* ordered MoS0.5Se0.5Te, 2D form: TASK (remark: doubtful) E_vac − E_VBM 5.16 eV
* Be3N2, slab cut parallel to the (10-10) plane, about 7 Å thick, with manganese in place of the outermost beryllium: HSE06 max. atomic spin moment ms 3.758 μB
* Ge3Bi2S6 [R3m]: r2SCAN+SOC density of states N(E) averaged over approximately EF ± 0.4 eV 0.208 states/eV per atom
* LaSc2Rh9 [C2/m, no. 12], (100) surface, slab thickness = 4.2 Å: PBEsol mean nearest-neighbor separation 2.548 Å, slab thickness d between the centres of the outermost atoms 2.413 Å, minimum interatomic distance 2.447 Å
* CrP2, slab cut parallel to the (100) plane, about 7 Å thick, with tungsten in place of the outermost chromium: WC density of states N(E) averaged over approximately EF ± 0.2 eV 0.535 states/eV per atom
* U2Ni2In [P4/mbm, no. 127]: PBEsol unit-cell edge length a 7.446 Å, unit cell dimension c 3.285 Å [experiment: a = 7.39, c = 3.576 Å (Mo2FeB2 type, powder, X-ray diffraction)]
* YTi2Rh2 [I4/mmm, no. 139]: r2SCAN density of states N(E) averaged over approximately EF ± 0.4 eV 0.870 states/eV per atom
* ZrTaC2 [R-3m, no. 166], neutral boron at an interstitial site (B_i), supercell of 32 atoms: r2SCAN density of states N(E) averaged over approximately EF ± 0.4 eV 0.261 states/eV per atom
* V6FeIr [Pm-3], neutral Ir-on-Fe antisite, 32-atom cell, from the pure elements: r2SCAN (remark: doubtful: the reference from which the result counts may be unsound) E_form -2.05 eV
* ordered ZnS0.5Se0.5 [Pmc21, no. 26], neutral copper at an interstitial site (Cu_i), supercell of 32 atoms: r2SCAN maximum atomic displacement in the host lattice 0.219 Å
* Bi2S2Se [R-3m, no. 166], 2D form, layer count 1: PBEsol+D3(BJ) E_vac − E_VBM 6.23 eV
* NbPd6Cu [P4/mmm]: BEEF-vdW density of states N(E) averaged over approximately EF ± 0.4 eV 0.744 states/eV per atom
* OsOF3 [Cmcm]: r2SCAN+D3(BJ) lattice constant b 5.392 Å, unit cell dimension c 5.348 Å, crystal density 7.526 g/cm³, mean nearest-neighbor separation 1.874 Å, average interlayer spacing 4.028 Å
* RbKAlF5 [Pmmm, no. 47], neutral aluminum vacancy (V_Al), 32-atom host supercell, chemical potentials taken from the elemental phases: r2SCAN E_form 18.00 eV
* AgCoF4 [Cmmm], (010) surface, 7.2 Å film: PBEsol+U (remark: not the ground state) max. atomic spin moment ms 3.163 μB
* CoNi2Al4 [C2/m, no. 12], (100) surface, slab thickness = 8.8 Å: PBEsol density of states N(E) averaged over approximately EF ± 0.2 eV 0.383 states/eV per atom